formula; symmetry; method; ⟨q_Bader⟩(Ba) [e]; ⟨q_Bader⟩(Ag) [e]; ⟨q_Bader⟩(Ga) [e]
orthorhombic Ba₃Ag₄Ga₄; #71; r2SCAN meta-GGA; 1.25; -0.71; -0.23